Task: estimate the ωB97M-V//ωB97X-D3(BJ) result for the unimolecular decomposition of the isolated P(SiH₃)₃ cation to P(SiH₃)₂ + SiH₃⁺ (remark: not checked against measurements).
Answer: ΔE of dissociation at 0 K 2.92 eV

Task: estimate the ωB97M-V//ωB97X-D3(BJ) result for the gas-phase dissociation CHCl=CHCl⁺ → CHClCCl + H⁺ (parent molecule: (Z)-1,2-dichloroethylene) (remark: not checked against measurements; the ion is twisted about the double bond).
Answer: ΔE of dissociation at 0 K 8.75 eV

Q: What does ωB97M-V//ωB97X-D3(BJ) give for the fragmentation pathway [FeH(CO)₄]⁺ → Fe(CO)₄ + [H]⁺ (gas phase) (remark: not checked against measurements; far from the other functionals; a ground state's spin is unsure)?
A: The ΔE of dissociation at 0 K is 8.34 eV.

Task: estimate the ωB97M-V//ωB97X-D3(BJ) result for the gas-phase dissociation MoCp(NH2)⁺ → MoCp⁺ + NH2 (remark: not checked against measurements).
Answer: ΔE of dissociation at 0 K 3.99 eV

Task: estimate the ωB97M-V//ωB97X-D3(BJ) result for F⁻ formation from gas-phase MgF(OH)⁻ by neutral loss of Mg(OH) (remark: not checked against measurements).
Answer: ΔE of dissociation at 0 K 3.12 eV

Q: What does ωB97M-V//ωB97X-D3(BJ) give for the gas-phase dissociation BiBr⁻ → Bi⁻ + Br (remark: not checked against measurements)?
A: The ΔE of dissociation at 0 K is 3.24 eV.

Task: estimate the ωB97M-V//ωB97X-D3(BJ) result for the gas-phase dissociation BH2(SiMe3)⁻ → BH(SiMe3) + H⁻ (remark: not checked against measurements).
Answer: ΔE of dissociation at 0 K 4.17 eV

Task: estimate the ωB97M-V//ωB97X-D3(BJ) result for the gas-phase dissociation CoFCl⁺ → CoF + Cl⁺ (remark: not checked against measurements; a ground state's spin is unsure; spin-contaminated).
Answer: ΔE of dissociation at 0 K 6.34 eV

Task: estimate the ωB97M-V//ωB97X-D3(BJ) result for the gas-phase dissociation GaMeCl2⁻ → GaCl2⁻ + CH3 (remark: not checked against measurements).
Answer: ΔE of dissociation at 0 K 1.23 eV

Task: estimate the ωB97M-V//ωB97X-D3(BJ) result for the gas-phase dissociation Zn(OH)(hfac)⁻ → Zn(hfac) + OH⁻ (hfac: hexafluoroacetylacetonato) (remark: not checked against measurements).
Answer: ΔE of dissociation at 0 K 4.43 eV

Task: estimate the ωB97M-V//ωB97X-D3(BJ) result for O⁻ formation from gas-phase SbOCl₂⁻ by neutral loss of SbCl₂ (remark: not checked against measurements).
Answer: ΔE of dissociation at 0 K 5.49 eV

Task: estimate the ωB97M-V//ωB97X-D3(BJ) result for the fragmentation pathway [C₂F₅I]⁺ → C₂F₅ + [I]⁺ (gas phase) (parent molecule: pentafluoroiodoethane) (remark: not checked against measurements).
Answer: ΔE of dissociation at 0 K 2.38 eV

Q: What does ωB97M-V//ωB97X-D3(BJ) give for the gas-phase dissociation Rh(acac)(chd)⁻ → Rh(chd) + acac⁻ (acac: acetylacetonato, chd: 1,3-cyclohexadiene) (remark: not checked against measurements)?
A: The ΔE of dissociation at 0 K is 1.87 eV.

Task: estimate the ωB97M-V//ωB97X-D3(BJ) result for the gas-phase dissociation Si5H12⁻ → Si(SiH3)3 + SiH3⁻ (remark: not checked against measurements).
Answer: ΔE of dissociation at 0 K 1.93 eV

Task: estimate the ωB97M-V//ωB97X-D3(BJ) result for the fragmentation pathway [RuH₂(PF₃)₄]⁺ → RuH(PF₃)₄ + [H]⁺ (gas phase) (remark: not checked against measurements).
Answer: ΔE of dissociation at 0 K 7.69 eV

Q: What does ωB97M-V//ωB97X-D3(BJ) give for the gas-phase dissociation VMe3⁻ → VMe2⁻ + CH3 (remark: not checked against measurements)?
A: The ΔE of dissociation at 0 K is 2.81 eV.

Q: What does ωB97M-V//ωB97X-D3(BJ) give for the gas-phase dissociation Ge(SMe)4⁺ → Ge(SMe)3⁺ + SMe (remark: not checked against measurements)?
A: The ΔE of dissociation at 0 K is 1.14 eV.

Q: What does ωB97M-V//ωB97X-D3(BJ) give for the gas-phase dissociation PGMEA⁻ (in loosely held pieces) → CH3OCH2CH(O)CH3⁻ + CH3CO (parent molecule: 1-methoxy-2-propyl acetate) (remark: not checked against measurements; the ion is at best metastable)?
A: The ΔE of dissociation at 0 K is 2.12 eV.

Q: What does ωB97M-V//ωB97X-D3(BJ) give for Cl⁻ formation from gas-phase GeF₂Cl₂⁻ by neutral loss of GeF₂Cl (remark: not checked against measurements)?
A: The ΔE of dissociation at 0 K is 2.21 eV.

Task: estimate the ωB97M-V//ωB97X-D3(BJ) result for the gas-phase dissociation SnH3Ph⁻ → SnH3⁻ + Ph (remark: not checked against measurements; the ion is at best metastable).
Answer: ΔE of dissociation at 0 K 1.14 eV

Task: estimate the ωB97M-V//ωB97X-D3(BJ) result for the gas-phase dissociation SiMe2(nBu)⁻ → SiMe(nBu)⁻ + CH3 (remark: not checked against measurements).
Answer: ΔE of dissociation at 0 K 3.23 eV

Task: estimate the ωB97M-V//ωB97X-D3(BJ) result for the gas-phase dissociation Co(CO)(NO)(CNMe)⁻ → Co(NO)(CNMe)⁻ + CO (CNMe: methyl isocyanide) (remark: not checked against measurements; the double hybrid and the other functionals disagree; spin-contaminated).
Answer: ΔE of dissociation at 0 K 1.18 eV

Q: What does ωB97M-V//ωB97X-D3(BJ) give for the gas-phase dissociation ZnMe(dmae)⁺ (rearranged) → Zn(dmae) + CH3⁺ (dmae: 2-dimethylaminoethoxo) (remark: not checked against measurements)?
A: The ΔE of dissociation at 0 K is 5.29 eV.

Task: estimate the ωB97M-V//ωB97X-D3(BJ) result for the gas-phase dissociation Ir(hfac)(C2H4)⁻ → Ir(C2H4) + hfac⁻ (hfac: hexafluoroacetylacetonato) (remark: not checked against measurements).
Answer: ΔE of dissociation at 0 K 1.84 eV

Task: estimate the ωB97M-V//ωB97X-D3(BJ) result for the gas-phase dissociation Y(vinyl)Cl2⁻ → Y(vinyl)Cl⁻ (rearranged) + Cl (remark: not checked against measurements).
Answer: ΔE of dissociation at 0 K 5.43 eV

Q: What does ωB97M-V//ωB97X-D3(BJ) give for the gas-phase dissociation nPrSH⁺ → CH2CH2SH⁺ (rearranged) + CH3 (parent molecule: 1-propanethiol) (remark: not checked against measurements)?
A: The ΔE of dissociation at 0 K is 1.33 eV.

Task: estimate the ωB97M-V//ωB97X-D3(BJ) result for the gas-phase dissociation WCpH⁻ → WCp + H⁻ (remark: not checked against measurements; a ground state's spin is unsure; a structure keeps a stray imaginary mode).
Answer: ΔE of dissociation at 0 K 3.64 eV

Q: What does ωB97M-V//ωB97X-D3(BJ) give for the gas-phase dissociation ZrCl3(SMe)⁺ → ZrCl2(SMe)⁺ + Cl (remark: not checked against measurements)?
A: The ΔE of dissociation at 0 K is 3.01 eV.

Q: What does ωB97M-V//ωB97X-D3(BJ) give for the gas-phase dissociation LaCp2⁺ → LaCp⁺ + Cp (remark: not checked against measurements)?
A: The ΔE of dissociation at 0 K is 4.48 eV.

Task: estimate the ωB97M-V//ωB97X-D3(BJ) result for the gas-phase dissociation BCl2(NH2)⁻ → BCl(NH2)⁻ + Cl (remark: not checked against measurements; the ion is at best metastable; a dipole-bound anion wouldn't show in this basis).
Answer: ΔE of dissociation at 0 K 3.78 eV

Task: estimate the ωB97M-V//ωB97X-D3(BJ) result for the fragmentation pathway [NbF₃Cl₂]⁺ → NbF₃Cl + [Cl]⁺ (gas phase) (remark: not checked against measurements).
Answer: ΔE of dissociation at 0 K 5.43 eV

Task: estimate the ωB97M-V//ωB97X-D3(BJ) result for the gas-phase dissociation AlCl2(Me-amd)⁻ → AlCl2 + Me-amd⁻ (Me-amd: N,N'-dimethylacetamidinato) (remark: not checked against measurements; the ion is at best metastable; a dipole-bound anion wouldn't show in this basis).
Answer: ΔE of dissociation at 0 K 3.58 eV